First-principles data

Q: What does LDA give for VMoS4 (R3m, rhombohedral) (remark: doubtful: the smearing may have much effect on the result)?
A: The highest spin moment of any atom is 0.000 μB.

Q: What does r²SCAN give for A15 AuTa3 (+2.4% [110] uniaxial strain, lateral dimensions fixed)?
A: The DOS within ~0.2 eV of EF is 1.362 states/eV per atom, the E_strained − E_unstrained is 8.915 meV per atom and the uniaxial stress (tension positive) is 6.838 GPa.

Task: estimate the r²SCAN result for Ag2Cu2Rh3 (I4/mmm, tetragonal).
Answer: average volume per atom 14.1 Å^3/atom

Task: estimate the r²SCAN result for ZrHf4N4 (I4/m, tetragonal).
Answer: DOS within ~0.2 eV of EF 0.408 states/eV per atom, Voigt–Reuss–Hill shear modulus 126.4 GPa, VRH-averaged elastic modulus E 322.4 GPa, elastic stiffness constant C11 411.0 GPa, elastic stiffness constant C12 121.6 GPa and elastic stiffness constant C13 168.0 GPa

Task: estimate the PBEsol result for cubic quadruple perovskite Mn7SrO12 (under biaxial strain of -1% in the (001) plane).
Answer: DOS within ~0.4 eV of EF 0.350 states/eV per atom, highest spin moment of any atom 3.738 μB, E_strained − E_unstrained 2.274 meV per atom and mean in-plane normal stress in the tension-positive convention -3.332 GPa

Q: What does vdW-DF2 give for K2SrZn2S4 (C2/m)?
A: The CBM effective mass is 0.26 m0.

Task: estimate the PBEsol result for CoAu3In3Sn (Pmm2) (spins alternating (010) planes).
Answer: average volume per atom 19.4 Å^3/atom

Q: What does PET-OMAD-S (machine-learned potential) give for Pb2NbTiAs2 (P4mm, tetragonal)?
A: The E_f is 0.09 eV/atom.

Q: What does PBEsol+DMFT give for GaCu2AuS4 (I-42m, tetragonal) (+2% biaxial strain in (001), no Poisson relaxation)?
A: The computed bandgap energy is 0.00 eV.

Q: What does LDA (VWN) give for VPt3 (Pm-3m) (+3% biaxial strain in the (001) plane, other dimensions held)?
A: The magnetic moment per atom is 0.32 Bohr magnetons per atom.
As measured, unstrained VPt3 (Cu3Au type, Pm-3m) has a saturation moment per atom of 0.0253 μB (atomically ordered).

Q: What does r2SCAN+rVV10 give for InMn2CuTe4 (I-42m, tetragonal)?
A: The highest spin moment of any atom is 4.338 μB.

Q: What does r²SCAN give for stannite ZnCu2GeS4 (I-42m, tetragonal) (under uniaxial strain of +3% in the [001] direction)?
A: The average volume per atom is 18.7 Å^3/atom.

Q: What does optB88-vdW give for Cr2ScGe2 (I4/mmm, tetragonal) (under biaxial strain of -1.5% in the (001) plane)?
A: The DOS within ~0.2 eV of EF is 0.548 states/eV per atom, the highest spin moment of any atom is 2.045 μB, the E_strained − E_unstrained is 3.916 meV per atom and the mean in-plane normal stress in the tension-positive convention is -2.519 GPa.

Task: estimate the r²SCAN result for NbCuO3 (P2_1/c, monoclinic) (under biaxial strain of -0.8% in the (100) plane).
Answer: longest Nb–neighbour distance in the first coordination sphere 2.161 Å and (100) out-of-plane strain 1.065 %

Task: estimate the SevenNet-0 (machine-learned potential) result for Au3AgO4 (P-1, triclinic) (P-1 ordering, 57% unlike pairs).
Answer: average volume per atom 16.3 Å^3/atom

Task: estimate the r²SCAN result for Nb7Ge (I4/mmm) (+3% uniaxial strain along [110]).
Answer: average volume per atom 17.8 Å^3/atom

Q: What does HSE12s give for CuAgPtNiAl4 (Pmmm)?
A: The computed bandgap energy is 0.00 eV.

Task: estimate the r²SCAN result for RhMn4Nb5 (P4/mmm, tetragonal).
Answer: DOS within ~0.2 eV of EF 0.654 states/eV per atom

Q: What does optB88-vdW give for Sn2AuSb3 (Cc, monoclinic) (remark: doubtful: it includes the strain energy of another functional's geometry)?
A: The E_f is 0.10 eV/atom.

Task: estimate the PET-OMat-S (machine-learned potential) result for BiY4Sb3 (Cmmm, orthorhombic) (pressure: 4 GPa).
Answer: average volume per atom 28.5 Å^3/atom

Task: estimate the PBEsol result for CaMg2Ir (Cmcm) (+0.5% biaxial strain in the (001) plane).
Answer: DOS within ~0.2 eV of EF 0.404 states/eV per atom, E_strained − E_unstrained 0.292 meV per atom and mean in-plane normal stress in the tension-positive convention 0.464 GPa

Q: What does r²SCAN give for Nb2AuCuAg4Te8 (I-4m2, tetragonal) (pressure: 4.5 GPa)?
A: The computed smallest direct gap is 1.327 eV.

Task: estimate the r2SCANh result for GaInB2As4 (Cm, monoclinic).
Answer: computed smallest direct gap 0.926 eV and median photon energy of the optical transitions 4.840 eV

Task: estimate the optB86b-vdW result for VO2 (I4_1/amd, tetragonal).
Answer: magnetic moment per atom 0.33 Bohr magnetons per atom

Task: estimate the r2SCAN+SOC result for MoBr3 (Pm-3m, cubic) (remark: not the ground state; doubtful: the run may have ended in a false, metastable or unconverged electronic or spin state).
Answer: DOS within ~0.2 eV of EF 1.397 states/eV per atom and highest spin moment of any atom 0.008 μB

Q: What does PBEsol give for BiKBaTe3 (P2_1/m, monoclinic) (lattice fixed to that of BaAgBiTe3)?
A: The CBM effective mass is 0.11 m0.

Task: estimate the OFR2 result for infinite-layer NiLaO2 (pressure: 5 GPa).
Answer: computed bandgap energy 0.00 eV

Task: estimate the PBEsol result for Ca3PSb (Pmmn, orthorhombic).
Answer: CBM effective mass 0.40 m0

Task: estimate the optPBE-vdW result for Ag2ScNaCl6 (R3, rhombohedral) (remark: doubtful; without LO-TO splitting).
Answer: maximum zone-center phonon frequency (no LO-TO splitting) 277 cm^-1

Task: estimate the HSE06 result for PtSn2VS8 (P-3m1, trigonal) (collinear AFM, moments changing sign from one (0001) plane to the next).
Answer: highest spin moment of any atom 1.432 μB

Task: estimate the r2SCAN+D3(BJ) result for C6H2Cl2O4 (P21/c) (at 3 GPa).
Answer: CBM effective mass 2.69 m0

Q: What does r2SCAN+D3(BJ) give for kawazulite (Bi2Te2Se) (under uniaxial strain of -0.75% in the [1-100] direction)?
A: The average volume per atom is 32.9 Å^3/atom.